Computed values

Crystal; Space group; System; Functional; Result
Al₃VZr₂(21-31) surface; R-3m, rhombohedral; -; r2SCAN; surface formation energy 2.03 J/m2
CaGaSe₄Y(100) surface; Pnma, orthorhombic; -; r2SCAN+rVV10; ionization potential 5.98 eV
Mg4Zn2As2Te3; P63/mmc; -; r2SCAN+rVV10; "mass per unit volume 5.08 g/cc; energy above the convex hull of competing phases 19 meV/atom; cohesive energy (E_coh) 2.94 eV/atom"
Y2O(O2)2; P1; -; r2SCAN+rVV10; enthalpy of formation -2.64 eV/atom
K2Li2BaNiAs2S2; Pmma; neutral S vacancy; r2SCAN; total magnetic moment change ΔM upon vacancy formation 0.00 μ_B
Cs4TlPb2BiF12; P-1; -; PBE0; magnetic moment 0.00 Bohr magnetons per atom
CaYAlTiO6; Pc; interstitial Cu; the study of a defect (r2SCAN, against HSE06's band edges); "E_f(defect) at EF = (EV + EC)/2 for the most favorable chemical potentials 4.02 eV; interstitial incorporation energy of copper from its elemental phase, with the Fermi level at the centre of the band gap 4.02 eV"
H₆Ra₂Ru; Fm-3m, cubic; -; r2SCAN+rVV10; enthalpy of formation -0.60 eV/atom